Simulation summary

compound; system; method; remark; result
freestanding ZrO2 membrane with (100) faces and 6 cation layers, derived from the antipolar orthorhombic Pbca polymorph; indexing cell 10.1 Å × 5.3 Å × 5.1 Å, HCl uptake of 2 per 27 Å² per side; one-shot HSE06 on r2SCAN+rVV10 orbitals and geometries; "not checked against measurements; sensitive to the arrangement of H; the k-mesh can miss a band edge"; "VBM depth below the mean vacuum level of the two faces 8.71 eV; mean of the top- and bottom-surface EAs 3.95 eV; theoretical E_g (counting any surface states) 4.8 eV"
freestanding polar orthorhombic (Pmn2_1) HfO2 (101) slab with 4 cation layers; hkl for a 3.4 × 5.1 × 3.8 Å cell, adsorbate-free, P+ and P− faces assigned as cut; HSE06 on r2SCAN+rVV10 geometries; "not checked against measurements; the film left that phase as it relaxed, and what it became depends on the search; the k-mesh can miss a band edge"; "ionisation energy of the positively polarised face 8.16 eV; ionization energy (IE) at the face with negative polarization charge 8.17 eV; EA (positive polar face) 2.88 eV; electron affinity (negative polarization face) 2.88 eV; theoretical E_g (counting any surface states) 5.3 eV"
m-Hf0.5Zr0.5O2 (100) slab in vacuum (P21/c, 6 cation layers); alternating Hf and Zr planes, 1 H2O adsorbed per 27 Å² cell on each surface; HSE06 on r2SCAN+rVV10 geometries; "this method missed its lab check; sensitive to the arrangement of H; the k-mesh can miss a band edge"; ionisation energy from the bulk band edge (mean of both faces) 7.67 eV
6-cation-layer unsupported (001) slab of anatase TiO2 (space group I41/amd); 2×2 cell, with 1 × (O replaced by 2 Cl) on each face per 57 Å² cell; one-shot HSE06 on r2SCAN+rVV10 orbitals and geometries; "not checked against measurements; the k-mesh can miss a band edge"; VBM depth below the mean vacuum level of the two faces 8.15 eV